Computed values

Calculations on HoHP$_{4}$O$_{12}$ in P2$_{1}$/c, #14 with r2SCAN meta-GGA (remark: 4f levels left out) yield a calculated least direct gap of 6.54 eV.
Calculations on Na$_{5}$CmO$_{4}$ in Immm, #71 with HSE06 hybrid DFT yield a calculated least direct gap of 2.70 eV and a calculated band gap with spin-orbit coupling of 2.20 eV.